First-principles data

Ge2CO2, two-dimensional crystal, isotropic in-plane strain of +1.5% by PET-MAD-S 1.6 (machine-learned potential) -> lowest zone-center optical phonon frequency (negative if imaginary) 174.0 cm⁻¹
In7P4As3 [Cm], (001)-plane biaxial strain: +1.2% by PET-MAD-S 1.6 (machine-learned potential) -> cell volume per atom 27.2 Å3/atom